Calculated properties

r²SCAN predicts that GaZn2AgSe4 (I-42m) has a percent change in lattice parameter a per 1% change in volume of 0.32 and a linear strain along c (%) per 1% increase in volume of 0.35.
r²SCAN predicts that Pd5Se (C2/m) has a percent change in lattice parameter a per 1% change in volume of 0.30, a per cent change in b-axis length for a unit-cell volume change of 1 per cent of 0.31 and a linear strain along c (%) per 1% increase in volume of 0.32.
r2SCAN+rVV10 gives 1T-zirconium(IV) sulfide a percent change in lattice parameter a per 1% change in volume of 0.13 and a linear strain along c (%) per 1% increase in volume of 0.74.
r2SCAN+U predicts that RbCr3O8 (C2/m) has a percent change in lattice parameter a per 1% change in volume of 0.51, a per cent change in b-axis length for a unit-cell volume change of 1 per cent of 0.00 and a linear strain along c (%) per 1% increase in volume of 0.45.
r²SCAN gives BiGdO4 (C2/c) a percent change in lattice parameter a per 1% change in volume of 0.23, a per cent change in b-axis length for a unit-cell volume change of 1 per cent of 0.44 and a linear strain along c (%) per 1% increase in volume of 0.23.
r²SCAN predicts that TaSr3O6 (P21/c) (remark: In frozen waves, with the same functional and other k-points, the mode nearest to the one at 160i cm⁻¹ lies at 142i, so that frequency is doubtful; In frozen waves, with the same functional and other k-points, the mode nearest to the one at 105i cm⁻¹ lies at 121i, so that frequency is doubtful; In frozen waves, with the same functional and other k-points, the mode nearest to the one at 100i cm⁻¹ lies at 85i, so that frequency is doubtful) has a percent change in lattice parameter a per 1% change in volume of 0.28, a per cent change in b-axis length for a unit-cell volume change of 1 per cent of 0.29 and a linear strain along c (%) per 1% increase in volume of 0.42.
r²SCAN gives hexagonal gadolinium(III) oxide (P-3m1) a percent change in lattice parameter a per 1% change in volume of 0.21 and a linear strain along c (%) per 1% increase in volume of 0.57.
r2SCAN+U gives VBaO3 (P1) a percent change in lattice parameter a per 1% change in volume of 0.34, a per cent change in b-axis length for a unit-cell volume change of 1 per cent of 0.31 and a linear strain along c (%) per 1% increase in volume of 0.34.